When a single N-for-O substitution in a low-density model of amorphous InGaZnO4 at 5.53 g/cm³ (at an O site originally bonded to Zn at 1.96 Å, In at 2.05 Å, In at 2.07 Å) is calculated with DFT (r2SCAN) (remark: a learned potential made the glass; not checked against measurements, and a related check on crystals missed; one site in one model), the energy change on filling the oxygen vacancy from ½N2 (charge 0 before and -1 after, Fermi level at the conduction band edge, negative if favourable) is 0.54 eV and the energy change on filling the oxygen vacancy from ½N2 (charge +2 before and -1 after, Fermi level at the conduction band edge, negative if favourable) is 0.10 eV.